First-principles data

ZrTaMo4 (Cmmm) by DFT (r2SCAN) → theoretical band gap 0.0 eV